Computed values

[HSE06] 4H-SiC (P63mc), C on Si's site next to O on C's site, 4H polytype, charge +1, spin 1/2, on the hexagonal site of C and the quasi-cubic site of Si, about Cs symmetry, nucleus: Si with 4 C at 1.88 to 1.91 Å, 2.68 Å from the atom with the most spin: site spin magnetisation (Voronoi-cell integration) = 0.036 electrons, integrated s spin density inside the atomic PAW sphere = 0.006 electrons, p-orbital spin population in the atom's PAW sphere = 0.009 electrons, atomic d spin population ρ_d (PAW sphere) = 0.007 electrons
[r2SCAN on HSE06 geometries] C (Fd-3m), Zn on C's site, charge +1, spin 3/2, about Td symmetry, nucleus: C with 4 C at 1.50 to 1.55 Å, 1.5 Å from the atom with the most spin, mean of 12 alike: site spin magnetisation (Voronoi-cell integration) = 0.015 electrons